Compound & Symmetry & Case & Method & Result \\
\hline
TiGeO₄ & P4̄2₁m & - & r²SCAN & average volume per atom 10 A^3/atom \\
Zr3PtSe8 & P-3m1 & at 1.5 GPa & HSE06+D3(BJ) & average volume per atom 22 A^3/atom \\
LaSb₂O₄Cl & P4/mmm & - & GGA-PBEsol & Debye characteristic temperature from elastic data 306.9 K \\
Ga₇P₄Sb₃ & R3m & - & BEEF-vdW & average volume per atom 25 A^3/atom \\
GeSb₄STe₆ & P3̄m1 & - & r2SCAN+rVV10 & unit cell dimension a 4.218 Å; c 23.73 Å; mass per unit volume 6.162 g/cm^3; mean distance to the closest neighbouring atom 2.965 Å \\
LiCu₃TiTe₄ & P4̄3m & ε_biax = +3% in the (111) plane & HSE06 & lowest zone-center optical phonon frequency (negative if imaginary) 56.04 cm-1 \\
Ag2CdGeCl6 & R3 & - & GGA-PBEsol & Debye characteristic temperature from elastic data 171.5 K \\
MgY2SnO6 & R-3 & - & r2SCAN+D3(BJ) & theoretical Eg (direct) 5.109 eV \\